- the gas-phase reaction GeH3I → GeH2 + HI: PBE0-D3(BJ) absolute wavenumber of the transition state's imaginary normal mode 482 cm^-1, breaking Ge-H bond length in the transition state 2.421 Å, breaking Ge-I bond length in the transition state 3.082 Å, interatomic distance between iodine and hydrogen in the transition state, for the bond that forms 1.636 Å
- Si, C–vacancy pair, charge -1, spin 1/2, about Cs symmetry, nucleus: Si with 4 Si at 2.36 Å, 5.91 Å from the atom with the most spin, mean of 2 alike: HSE06 (remark: the isotropic part lacks core polarization) ²⁹Si isotropic hyperfine coupling constant -11.6 MHz, silicon-29 dipolar hyperfine coupling constant (A∥ − A_iso)/2 -1.94 MHz
- methylated amorphous SiO₂ with 2.8 Si-CH₃/nm² and 1.4 OH/nm² (model of SiOCH), reaction C-H* + RuO4 → C-(RuO4·H)* at a full inhibitor layer of HCOOH (bound by HCOOH + OH* → CHO2* + H2O; 1.4 per nm²), less one molecule per cell,, 1.45 nm² supercell, gas pressure 10 Pa: transition-state theory on r2SCAN+rVV10 (remark: not checked against measurements; one patch of a glass that a learned potential made; the product can fall back, so it assumes a further step that takes 1 s; the slab may have a lower form; with estimated vibrations) log₁₀ of the net reaction rate per surface site (s⁻¹) at 150 °C, side reactions ignored -8.9, log₁₀ of the net reaction rate per surface site (s⁻¹) at 250 °C, side reactions ignored -7.2, log₁₀ of the net reaction rate per surface site (s⁻¹) at 350 °C, side reactions ignored -6.7
- monoclinic (P21/c) HfO2 with Al on 6.25% of the cation sites, Ti on 3.12% of the cation sites and compensating vacancies on 1.56% of the O sites, stress-free, one quasi-random Hf29Al2TiO63 cell: r2SCAN+rVV10 εr^S (static, mean) 17.9, minimum principal value of the static relative permittivity tensor at fixed strain 14.6, second-largest principal static permittivity at constant strain 18.4, largest principal static dielectric constant at fixed strain 20.8
- the reaction Ti(N(CH3)2)2Cl2* + H* → Ti(N(CH3)2)Cl2* + HN(CH3)2* on Si-terminated C54-TiSi2(111): harmonic transition-state theory on rev-vdW-DF2 (remark: this method missed its lab check on barriers) 200 °C forward rate constant per site at unit coverages, log10(k/s⁻¹) 1.1, 300 °C forward rate constant per site at unit coverages, log10(k/s⁻¹) 3.3, 400 °C forward rate constant per site at unit coverages, log10(k/s⁻¹) 5.0, 300 °C reverse rate constant per site at unit coverages, log10(k/s⁻¹) 3.9
- H₃PO₄-assisted Si-Ge hydrolysis step in aqueous etching of SiGe (modeled by the SiH₂(GeH₃)-GeH₃ cluster), 3 additional explicit water molecules, 1 M etchant, direct pathway without adduct formation: PBE0-D3(BJ)/SMD//B3LYP-D4 (remark: this method missed its lab check; ωB97M-V's barriers for Ge and SiGe are far above those from measured etch rates) overall free-energy barrier ΔG‡ (25 °C, largest climb from the reactants or any earlier minimum) 134.4 kJ/mol, lg(k/s⁻¹) per bond from Eyring theory at 25 °C and c(etchant) = 1 mol/L -10.8
- bare Ru(0001), methoxo(methyl)bis(methylcyclopentadienyl)hafnium adsorbed on a full inhibitor layer of (dimethylamino)trimethylsilane (bound by SiMe3(NMe2) → SiC5H14N* + ½ H2; 1.9 per nm²), 1.57 nm² cell: r2SCAN+rVV10 minimum molecule–inhibitor H–H distance 1.99 Å, precursor Hf height above the top non-hydrogen atom of the undisturbed layer 2.7 Å, net molecular charge in the adsorbed state (Bader partitioning) -0.01 e
- alpha-Al₂O₃, complex formed by O-site N and O-site C, charge 0, spin 1/2, about C1 symmetry, nucleus: C with 1 N at 1.54 Å and 3 Al at 1.94 to 2.04 Å, part of the defect and with the most spin: HSE06 carbon-13 contact hyperfine coupling 49.4 MHz, dipolar ¹³C hyperfine coupling constant T (A∥ = a_iso + 2T) 61.4 MHz, Voronoi spin population of the atom 0.624 electrons, integrated s spin density inside the atomic PAW sphere 0.018 electrons, net p-electron spin within the atom's projector augmented-wave sphere 0.333 electrons
- aqueous conversion of [TeCl5]⁻ (square pyramidal, singlet) to [TeCl5(H2O)]⁻ (octahedral, singlet), stoichiometry completed with H₂O(l): ωB97M-V/SMD//B3LYP-D4 with 12 explicit outer waters and a learned potential's vibrations (remark: not checked against measurements; unsure by about 10 kJ/mol) standard Gibbs energy change at 25 °C 10.0 kJ/mol
- wurtzite ZnO with Mg on 50% of the cation sites, (0001) film at +1% biaxial strain, one quasi-random Zn24Mg24O48 cell: LDA (remark: the same calculation in HSE06 missed its lab check) computed band gap Eg (counting any defect levels) 1.98 eV
- gaseous ReO2F⁺, doublet, cation of: fluorodioxorhenium: ωB97X-D3(BJ) zero-point energy correction 0.237 eV
- fluorine-covered rutile TiO₂(110) slab with 5.2 atop and 5.2 bridge-site F atoms per nm², etch step *TiF + *O + HF(g) + HF(g) → *TiF-F + *O-H + HF(g) (HF splitting its H-F bond over TiF and O, with a second HF as the proton's relay), 1.15 nm² slab cell: rev-vdW-DF2//r2SCAN+rVV10 (remark: not checked against measurements; a better way to the gas may need less; sensitive to the slab's thickness; the surface is metastable, as it has a lower form) ΔE_des of the gaseous product 0.32 eV
- pair of neutral F and Sc atoms in vacuum, lowest-energy state found, zero impact parameter, as a function of c.m. collision energy: scalar-relativistic LDA (remark: not checked against measurements) apsis of the collision at 1 eV 1.267 Å, apsis of the collision at 3 eV 1.231 Å, apsis of the collision at 10 eV 1.135 Å, apsis of the collision at 30 eV 0.974 Å, apsis of the collision at 100 eV 0.754 Å, apsis of the collision at 300 eV 0.570 Å
- the aqueous cleavage of the Si-O bond of SiF3-OSi(OH)3 (a cluster model of SiO2) by HF with acetic acid, 3 further explicit waters, etchant at 1 mol/L, its parts already together, associative path: LC-ωPBE-D3(BJ)/SMD//B3LYP-D4 (remark: this method missed its lab check) ΔG of the reactant complex vs. separated reactants (25 °C) 13.9 kJ/mol, Gibbs free energy difference ΔG at 25 °C of transition state 1 (Si-F formation accompanied by H transfer) with respect to the sum of the isolated reactants 28.3 kJ/mol, Gibbs energy change from the separated reactants to the first intermediate (adduct) at 25 °C -3.4 kJ/mol, ΔG of TS2 vs. separated reactants (Si–O formation, 25 °C) 18.4 kJ/mol, G_rel of intermediate 2 (adduct, 25 °C, reference: reactants at infinite separation) -1.6 kJ/mol, G_rel of the 3rd TS (H transfer, T = 25 °C, zero at separated reactants) 4.9 kJ/mol
- regular Ga–O bond near the interface between amorphous In₃GaZn₂O₈ and amorphous Al₂O₃ on top of it, 0.4 Å into the amorphous Al2O3 from interface 1, total charge 0, reaction: Ga-O + NH3 → Ga-NH2 + H-O: HSE06 (remark: one path at one site in one model; the products have a lower arrangement; not checked against measurements) final-state energy relative to the isolated neutral site and gas-phase NH₃ 1.96 eV
- wurtzite AlN (space group P63mc), interstitial H next to interstitial N, charge +1, spin 1/2, about C1 symmetry: HSE06 N↑ − N↓ summed over all Al atoms 0.05 electrons, N↑ − N↓ summed over all H atoms 0.01 electrons, N↑ − N↓ summed over all N atoms 0.94 electrons
- monoclinic HfO₂ (space group P2₁/c), complex formed by interstitial H and O-site C, O site, CN = 4 (Hf), d_avg = 2.20 Å, M = 1 μB (q = -2), 0 μB (q = -3): DD-r2SCAN (remark: one charge is never the lowest (negative U); the pair isn't bound at some charges; such barriers missed their lab check, and real ones can be far lower) classical barrier for electron capture at charge state -2 (configuration-coordinate diagram) 0.89 eV, Marcus activation energy for electron capture by the defect in charge state -2 0.87 eV
- cleavage of one H atom from adsorbed SiH₂ to form SiH* and H* on the Sc/Si termination of ScSi(010) (axes chosen so that c < a < b): harmonic transition-state theory on RPBE//rev-vdW-DF2 (remark: the program warned about an electronic state; the barrier may be too low, as DFT didn't follow the whole path) log10(k1/s⁻¹), forward step, T = 200 °C 11.0, log10(k1/s⁻¹), forward step, T = 300 °C 11.4, log10(k1/s⁻¹), forward step, T = 400 °C 11.7, 300 °C reverse rate constant per site at unit coverages, log10(k/s⁻¹) 6.9
- gaseous tBu-dad, name: 1,4-di-tert-butyl-1,4-diazabutadiene: ωB97M-V//ωB97X-D3(BJ) vertical ionization energy 9.13 eV, AEA 0.17 eV
- the reaction Ti(NH3)(Cp)* → Ti(NH2)(Cp)* + H* on N/Ti-terminated TiN(100): rev-vdW-DF2 N-H bond length in the transition state (breaking bond) 1.35 Å, ν‡ (magnitude of the imaginary frequency, fixed slab) 1380 cm^-1, net Bader charge of the adsorbate at the transition state 0.40 e, zero-point energy contribution to the forward activation barrier -0.13 eV
- the gas-phase dissociation SiBrI⁺ → SiI⁺ + Br: ωB97M-V//ωB97X-D3(BJ) (remark: not checked against measurements) dissociation energy (T = 0 K) 1.71 eV
- antipolar orthorhombic (Pbca) ZrO2 with Ce on 6.25% of the cation sites, with the dopants filling adjacent cation planes in turn, normal to the polar phase's b axis, stress-free, Zr30Ce2O64 cell: r2SCAN+rVV10 (remark: not checked against measurements) ΔE vs. Pca2_1 -11.1 meV per formula unit
- Cl_Se in free-standing puckered monolayer SnSe: HSE06 (remark: a carrier spreads over the cell; such sites, shapes and spins missed their lab check) total magnetic moment (spin only) in charge state 0 1 μB, Cl–Sn bond length to the nearest neighbor (q = 0) 2.58 Å, Bader (QTAIM) charge of the Cl atom, q = 0 -0.72 e
- Br adsorbed on clean Mo(110), coverage 3.6 nm⁻², 0.84 nm² slab cell: r2SCAN+rVV10 (remark: from a provisional projection) ICOHP_avg,before of retained Mo–Mo back bonds for surface Mo that ends up bonded to 1 added Br -2.27 eV, mean ICOHP of the intact Mo–Mo back bonds after modification, for surface Mo bonded to 1 added Br -2.18 eV